Calculated properties

With rev-vdW-DF2, we obtain for CCHCHCHC adsorbed on Si-terminated ZrSi2(021) (axes c < a < b) a net adsorbate charge (Bader partitioning of the electron density) of -2.77 e, a work function change upon adsorption at one adsorbate per 0.92 nm² of -0.45 eV and a harmonic ν_max of the adsorbate of 3070 1/cm.